RbNaCaH4 in I4mm by DFT-PBEsol -> directionally averaged hole effective mass (harmonic mean) 1.829 m₀
RbZnAs in P6$_3$/mmc by GAM -> min. optical phonon freq. at Γ (imag. as negative) 35.21 cm^-1
ordered Ru$_3$ZnSi$_{1.5}$Ge$_{0.5}$ in I4mm by DFT-r2SCAN (remark: doubtful: the cell and its end members may not have kept one structure) -> energy relative to the composition-weighted average of Ru$_3$ZnSi$_2$ and Ru$_3$ZnGe$_2$ in their P4/mmm forms 10.80 meV/atom
CaBiS$_2$Br in C2/m, under biaxial strain of +2% in the (010) plane by WC -> mean atomic volume 27.3 Å^3/atom
LuZnSn$_2$ in P4/nmm by r2SCAN-L (remark: doubtful: it includes the strain energy of another functional's geometry) -> heat of formation -0.32 eV atom⁻¹
Nb$_2$MoCo in P4/mmm by DFT-PBEsol -> DOS near E$_F$ (about ±0.2 eV) 0.906 states/eV per atom, average Fermi velocity 2.861 10⁵ m/s, spin polarization around the Fermi energy 10.37 %, G$_{VRH}$ 67.28 GPa, E$_{VRH}$ 181.6 GPa, elastic stiffness constant C$_{11}$ 342.4 GPa
Ir2TiAl4 in R-3m by DFT-PBEsol -> heat of formation -0.79 eV atom⁻¹
Hf$_2$CrN in P6$_3$/mmc by MACE-MPA-0 (machine-learned potential) (remark: not the ground state) -> min. optical phonon freq. at Γ (imag. as negative) 30.93 cm^-1